Simulation summary

- intermetallic Sr₂AgGa (P2₁/m), Na atom occupying a Sr lattice site (next to 4 Ag and 3 Ga), 1-in-16 replacement: r2SCAN meta-GGA near-Fermi-level density of states (DOS, window half-width ≈ 0.4 eV) 0.651 states/eV per atom
- intermetallic MnFe₂PdNi₂ (P4mm), (110) surface, 3.7-Å-thick slab: r2SCAN meta-GGA (remark: doubtful: it includes the strain energy of another functional's geometry) surface energy per unit area 1.98 J/m²
- intermetallic Co₂Pd (P6̄2m): optPBE-vdW near-Fermi-level density of states (DOS, window half-width ≈ 0.4 eV) 1.016 states/eV per atom, near-E_F spin polarization -72.65 %, maximum local spin moment 1.808 μB
- intermetallic MgWRh₂ (P4/mmm): PBEsol+DMFT largest long-lived d-shell local moment in the paramagnetic state 0.046 μB, largest unscreened (instantaneous) d-shell local moment 1.172 μB, m*/m_band 1.062
- PtPd8Sn2 (Immm), (001) surface, 17.8 Å film: r2SCAN meta-GGA surface energy per unit area 1.45 J/m²
- intermetallic ZrPdSn (P6₃/mmc), (112̄0) surface, 9.3-Å-thick slab: HSE06 hybrid DFT (remark: doubtful: it includes the strain energy of another functional's geometry) surface energy per unit area 1.49 J/m²
- PtSnS (Pca21), (100) surface, 15.3 Å film: HSE12 (remark: doubtful: it includes the strain energy of another functional's geometry) surface energy per unit area 1.15 J/m²
- Ta3Mo4 (R-3m), (0001) surface, 19.5 Å film: vdW-DF-cx electron work function 4.10 eV
- Gd3 O7 Sb1 (Cmcm), N atom occupying an O lattice site (site 1 of 4), 1-in-28 replacement: DFT (PBEsol) (remark: doubtful) lattice parameter a 7.444 Å, b-axis length 10.62 Å, cell parameter along the c axis 7.536 Å, average bond length at the dopant site (4 nearest neighbors) 2.312 Å, ΔV/V (per-atom volumes) 0.086 %
- intermetallic Ti₈Cd₂CuAg (Pmm2): HSE06 hybrid DFT theoretical energy band gap 0.00 eV
- intermetallic Mo₃Ru (Pm3̄n), Ag atom occupying a Ru lattice site, 1-in-8 replacement: DFT-LDA (remark: doubtful: it includes the strain energy of another functional's geometry) ΔE_sub 1.35 eV
- C2 Si1 Ta1 (R3m), neutral antisite Ta on the Si sublattice, 28-site supercell: LAK near-Fermi-level density of states (DOS, window half-width ≈ 0.4 eV) 0.292 states/eV per atom
- Mo1 Nb1 S3 Se1 (Cm), P atom occupying a Se lattice site (next to 3 Mo), 1-in-6 replacement: rVV10 ΔE_sub 1.15 eV
- manganese gold oxide MnAuO₃ (P2₁/m), (100) surface, 4.4-Å-thick slab: r2SCAN meta-GGA (remark: not the ground state) surface energy per unit area 0.60 J/m²
- intermetallic TaIrCoAl (P4mm), neutral vacancy on the Al sublattice, 32-site supercell: vdW-DF-cx near-Fermi-level density of states (DOS, window half-width ≈ 0.4 eV) 0.731 states/eV per atom
- chalcopyrite copper thiogallate, Na atom occupying a Ga lattice site, 1-in-8 replacement: DFT-LDA net μ_spin per cell 0.000 μB, maximum local spin moment 0.000 μB